Task: estimate the LAK ΔSCF on r2SCAN geometries result for an O atom (neighbours Ga at 1.87 Å (which has 4 O), Ga at 1.91 Å (4 O), In at 2.33 Å (6 O), In at 2.37 Å (7 O); 3.96 Å from the defect) at an O vacancy (charge 0; the missing O was bonded to 3 In and 1 Ga; nearest metals In at 2.0 Å, In at 2.1 Å, In at 2.1 Å, Ga at 2.3 Å and Ga at 4.0 Å) in amorphous In-Ga oxide (In:Ga = 2:1) (remark: not checked against measurements; a learned potential made the glass; it may ionize in a larger cell).
Answer: ΔBE(O 1s) relative to the O mean in the defect-free film 0.36 eV

Task: estimate the ωB97X-D3(BJ) result for the product complex of the gas-phase ligand exchange BHCl2 + BH3 → BH2Cl + BH2Cl (singlet spin state).
Answer: B–Cl separation for the bond that undergoes scission in the reaction 3.08 Å, Mayer bond order of the B–Cl bond broken in the reaction 0.00, B–H separation for the bond that undergoes scission in the reaction 2.56 Å, Mayer bond order of the B–H bond broken in the reaction 0.00, r(B–H) for the bond made in the reaction 1.19 Å and Mayer bond order of the new B–H bond made by the reaction 1.00

Q: What does r2SCAN molecular dynamics give for one impact of a neutral 50 eV Ar atom on Cl-terminated Si(111) (one Cl per surface Si atom) (impinging along the normal, aimed 0.1 Å from the highest Si, with the line 0.10 Å from an Cl atom 2.1 Å over the top and 0.10 Å from an Si atom in the top level, surface at 0 K, depths below the host's highest atom (above it negative)) (remark: one trajectory, not a mean)?
A: The change in potential energy ΔU at t = 0.8 fs is -0.01 eV, the change in potential energy ΔU at t = 5 fs is 0.06 eV, the change in potential energy ΔU at t = 9.2 fs is 1.04 eV, the change in potential energy ΔU at t = 13.5 fs is 7.62 eV, the change in potential energy ΔU at t = 18.8 fs is 26.82 eV and the change in potential energy ΔU at t = 20.1 fs is 25.71 eV.

Task: estimate the r2SCAN result for polar o-ZrO<sub>2</sub> co-doped on the cation sublattice with Ge (3.12%) and Sn (3.12%) (zero stress, single Zr<sub>30</sub>GeSnO<sub>64</sub> SQS, lowest-energy unconstrained switching path found, 32 f.u. reversed) (remark: not checked against measurements).
Answer: polarization switching barrier 12.7 meV per formula unit

Q: What does r2SCAN give for Cd-doped InAlP<sub>2</sub> (P-4m2, 1.4×10²¹ cm⁻³, 12.5% of In sites substituted) (neutral dopants arranged periodically in an ordered alloy, fixed undoped r2SCAN cell, without spin-orbit interaction) (remark: not checked against measurements)?
A: The E<sub>C</sub> at 0.21 of ΓZ minus E<sub>CBM</sub> (undoped host) is 0.133 eV, the change on doping in the energy of the conduction valley at 0.21 of the way from Γ to Z relative to the band edge is 0.004 eV, the energy of the R conduction valley above the CBM, undoped host is 0.264 eV and the doping-induced change in the R conduction-valley energy relative to the CBM is 0.015 eV.

Task: estimate the rev-vdW-DF2 result for the reaction 6 W(s) + chd(g) → 6 WC(s) + 4 H2(g) (chd: 1,3-cyclohexadiene) (remark: not checked against measurements).
Answer: reaction energy (electronic) -3.24 eV, ΔG<sub>rxn</sub> (200 °C, each gas at 1 bar) -5.51 eV, ΔG<sub>rxn</sub> (300 °C, each gas at 1 bar) -5.78 eV and ΔG<sub>rxn</sub> (400 °C, each gas at 1 bar) -6.07 eV

Q: What does r2SCAN give for an O atom (bonded to 2 In and 2 Zn; 2.82 Å from the defect) at an O vacancy (charge 0; the missing O was bonded to 2 Ga and 1 Zn; nearest metals Ga at 1.5 Å, Zn at 1.8 Å, In at 2.5 Å, Ga at 3.0 Å and Zn at 3.2 Å) in amorphous indium gallium zinc oxide with an atomic ratio of In:Ga:Zn = 2:3:1 (remark: such values missed their lab check; a learned potential made the glass)?
A: The C_Q(¹⁷O) is 4.63 MHz and the η (EFG) is 0.35.

Q: What does r2SCAN give for a substitutional Ru impurity at the Al site in Al<sub>7</sub>BN<sub>8</sub> in Cm (atomically ordered alloy, substitution at the 4b Wyckoff site, 4 neighbouring N atoms, average site–N distance 1.90 Å)?
A: The ruthenium Bader net charge at a total defect charge of +3 is 1.62 e, the ruthenium Bader net charge at a total defect charge of +2 is 1.43 e, the ruthenium Bader net charge at a total defect charge of +1 is 1.21 e, the ruthenium Bader net charge at a total defect charge of 0 is 0.98 e and the ruthenium Bader net charge at a total defect charge of -1 is 0.64 e.

Task: estimate the HSE06-D3(BJ)//r2SCAN+rVV10 result for the etch step (*N)2Si(OH)2 + H2O(g) + H2O(g) → (*N)Si(OH)3 + *NH + H2O(g) (H2O breaking the Si-N back bond, with a second H2O as the proton's relay; once the site has reacted with 1 H2O) on β-Si3N4(10-10) with 4.5 NH2 and 4.5 NH per nm² (1.32 nm² cell) (remark: not checked against measurements).
Answer: ΔE<sub>ads</sub> of the co-adsorbed reactant pair (negative if favorable) -1.37 eV, reaction energy from separated reactants to separated products -0.22 eV, rxn energy (sep. reactants → sep. products, best site found) -0.45 eV and final-state energy relative to the separated reactants (products still adsorbed) -0.69 eV

Q: What does PBEsol on HSE06 geometries give for the F-La pair (F<sub>O</sub>–La<sub>Hf</sub>) in HfO<sub>2</sub> in Pca2<sub>1</sub> (charge -1, spin 1/2, on the O site with 3 Hf at a mean 2.10 Å, about C1 symmetry, nucleus: Hf with 7 O at 2.06 to 2.22 Å, 3.36 Å from the atom with the most spin) (remark: hardly checked against measurements for such a metal; this charge is never the stable one; the electron may be partly the host's own; the orbital term is left out, and may be large; the isotropic part lacks core polarization)?
A: The ¹⁷⁷Hf isotropic hyperfine parameter a<sub>iso</sub> is 27.8 MHz and the ¹⁷⁷Hf anisotropic hyperfine parameter b (A∥ = a + 2b) is -1.08 MHz.

Task: estimate the RPBE//r2SCAN+rVV10 result for the etch step (*O)2SiF2 + HF(g) + NH3(g) → (*O)SiF3 + *OH + NH3(g) (HF breaking the Si-O back bond, with NH3 as the proton's relay; once the site has reacted with 1 HF) on α-SiO<sub>2</sub> (quartz) (10-10) with 7.6 vicinal Si–OH per nm² (cell area 1.31 nm²) (remark: r2SCAN+rVV10 missed its lab check on barriers; a better way to the gas may need less; a lower path may exist; a proton is already shared or passed in the adsorbed state).
Answer: max(E<sub>later</sub> − E<sub>earlier</sub>) over all pairs of states on the reaction pathway, desorption included 1.14 eV

Q: What does rev-vdW-DF2 give for H<sub>2</sub>O on Mo(110) precovered with 1.7 ethylbenzene molecules per nm² (1.75 nm² cell, PhEt: ethylbenzene) (remark: the search may have missed a lower arrangement of the layer)?
A: The minimum bond length from adsorbed-species oxygen to surface molybdenum is 2.37 Å and the intramolecular O–H bond length of the adsorbed species is 0.99 Å.

Task: estimate the r2SCAN+rVV10 on rev-vdW-DF2 geometries result for an ordered monolayer of the carboxylic acid C13H10O2 (R-COOH → RCOO* + ½ H2, R = biphenyl-4-yl) on bare Cu(100) surface (3.94 × 10¹⁴ molecules/cm², 2 per cell) (remark: this kind of calculation missed its lab check; such changes were mostly too negative).
Answer: coating-induced work function change -1.48 eV

Task: estimate the PBE0-D3(BJ)//ωB97X-D3(BJ) result for the gas-phase dissociative ionization e⁻ + Sc(SMe)3 → Sc(SMe)2 + SMe⁺ (rearranged) + 2 e⁻ (remark: not checked against measurements).
Answer: thermochemical onset at 0 K 11.75 eV

Q: What does HSE06 (partly with r2SCAN force constants) + T-matrix and Boltzmann transport give for a P interstitial in cubic BAs (charge state +1, free-carrier scattering neglected, defect concentration 1 × 10²⁰ cm⁻³) (remark: the same calculation in r2SCAN missed its lab check on dopants that give free carriers; from a small supercell, whose images affect the defect strongly)?
A: The lattice thermal conductivity at room temperature with a boundary scattering length of 20 nm is 16.8 W m-1 K-1, the lattice thermal conductivity at room temperature with a boundary scattering length of 100 nm is 37.4 W m-1 K-1 and the lattice thermal conductivity at room temperature with a boundary scattering length of 1000 nm is 57.5 W m-1 K-1.

Task: estimate the optB88-vdW//rev-vdW-DF2 result for the reaction Zr(N(CH3)2)3(Cp)* + H* → Zr(N(CH3)2)2(Cp)* + HN(CH3)2* on Si-terminated ZrSi2(021) (axes c < a < b) (remark: this method puts whole depositions too far uphill).
Answer: reaction energy with each species adsorbed separately -0.96 eV